At the DFT-PBEsol level, alpha-cristobalite silica shows a lowest optical phonon at the zone centre (negative if imaginary) of 45.37 cm⁻¹.
At the DFT-r2SCAN level, orthorhombic HfVW2 [Cmmm] (in the unit cell of NbVW2) shows a density of states within about 0.2 eV of the Fermi level of 0.905 states/eV per atom, a mean Fermi velocity of 4.345 10⁵ m/s, a Drude plasma energy (mean over directions) of 6.460 eV and a resistivity times mean free path, ρλ (mean over directions) of 7.004 10⁻¹⁶ Ω m².
At the DFT-HSE06 level, cubic TiPd7 [Fm-3m] shows a Poisson's ratio (Hill average) of 0.341, a longitudinal speed of sound in a polycrystal of 4.955 km/s, a transverse speed of sound in a polycrystal of 2.435 km/s and an elastic Debye temperature of 331.2 K.
At the DFT-PBEsol level, monoclinic Mn3PdPt2Ni6 [C2/m] shows a volume of 12.1 Å³ per atom.
According to DFT-PBEsol, orthorhombic Cr2InGaO8 [Imm2] (in the unit cell of Mo2InGaO8) (remark: without LO-TO splitting) has a highest zone-center phonon frequency of 670 cm⁻¹.
At the PET-OMat-S (machine-learned potential) level, rhombohedral MgLu2SiO6 [R-3] shows a shear modulus (Hill average) of 80.79 GPa, a Young's modulus (Hill average) of 203.1 GPa, an elastic constant C11 of 307.0 GPa, an elastic constant C12 of 112.5 GPa, an elastic constant C13 of 39.48 GPa and an elastic constant C33 of 269.7 GPa.
According to CHGNet 0.3.0 (machine-learned potential), hexagonal LiSrP [P-6m2] (+1.2% (11-20) biaxial strain) has an energy relative to the unstrained cell of 1.145 meV/atom and a mean in-plane stress, positive in tension of 0.700 GPa.
At the DFT-r2SCAN level, Na2TlGaSe6 [Cm] (remark: without LO-TO splitting) shows a highest zone-center phonon frequency of 217 cm⁻¹.
According to DFT-r2SCAN, orthorhombic LaInO3 [Pnma] (-0.75% uniaxial strain along [100]) has a lowest optical phonon at the zone centre (negative if imaginary) of 74.70 cm⁻¹, a mean electronic relative permittivity of 4.474 and a long-wavelength refractive index (mean over directions) of 2.115.
At the PET-OMat-S (machine-learned potential) level, trigonal Ru2Al3 [P-3m1] (remark: without LO-TO splitting) shows a highest zone-center phonon frequency of 358 cm⁻¹.
At the DFT-PBEsol level, c-boron arsenide shows a mean electronic relative permittivity of 9.872, a long-wavelength refractive index (mean over directions) of 3.142 and a birefringence (extraordinary less ordinary index) of 0.000. When it is measured, the refractive index is 3.04 (zincblende, at 908 nm).
According to DFT-PBEsol, rhombohedral Mg2Cd3S3Te2 [R3m] has a formation energy of -0.73 eV per atom.
At the DFT-PBEsol level, tetragonal LiZn2ScSe4 [I-42m] shows a formation energy of -1.00 eV per atom.
At the DFT-PBEsol level, tetragonal Y2MoNbSi2 [P-4m2] shows a spin polarisation near the Fermi level of -6.79 %, an elastic constant C11 of 145.5 GPa, an elastic constant C12 of 150.8 GPa, an elastic constant C13 of 66.15 GPa, an elastic constant C33 of 203.6 GPa and an elastic constant C44 of 75.72 GPa.
At the SCAN+rVV10 level, tetragonal MgPt2Al [I4/mmm] shows a formation energy of -1.18 eV per atom.
According to DFT-PBEsol, monoclinic Be2Zn2TeSe3 [Pm] (+1% (100) biaxial strain) has a computed smallest direct gap of 1.374 eV.
At the DFT-HSE06 level, rhombohedral Ba2AuCu2 [R-3m] shows a formation energy of -0.19 eV per atom.
According to DFT-r2SCAN, orthorhombic Sc2S3 (scandium(III) sulfide) [Fddd] has a formation energy of -2.24 eV per atom. Measurements on Sc2S3 (Fddd) find a formation enthalpy of -1171.5 kJ/mol (298 K).
At the PET-OMAD-S+D3(BJ) (machine-learned potential) level, InGaTeS2 [Cmc21] shows a formation energy of -0.56 eV per atom.
At the AM05 level, orthorhombic Ba5SSe4 [Immm] (remark: doubtful: it includes the strain energy of another functional's geometry) shows a formation energy of -2.05 eV per atom.
According to SCAN, La2InGa3Al4 [Amm2] (-0.8% uniaxial strain along [001]) has a density of states within about 0.2 eV of the Fermi level of 0.505 states/eV per atom.
At the DFT-PBEsol level, orthorhombic TlIn4Br5 [Immm] shows a density of 5.128 g/cm³, a mean distance to the nearest neighbour of 3.246 Å, a lattice constant a of 4.603 Å, a lattice constant b of 6.508 Å, a lattice constant c of 22.99 Å and a mean distance from Br to its 6 nearest neighbours of 3.253 Å.
At the DFT-PBEsol level, trigonal Ga3P2As [P3m1] (-3% (0001) biaxial strain) shows a volume of 20.0 Å³ per atom.
At the DFT-HSE06 level, rhombohedral CsAg2RhF6 [R-3] (under uniaxial strain of +1.6% in the [11-20] direction, other dimensions fixed) shows a computed smallest direct gap of 4.026 eV.